Computed values

Q: What does r²SCAN, initial state alone give for chalcopyrite CdGeP2 (element: Ge)?
A: The mean initial-state estimate of the Ge 3d5/2 binding energy is 29.53 eV and the range of the initial-state estimates of Ge 3d5/2 over the sites is 0.00 eV.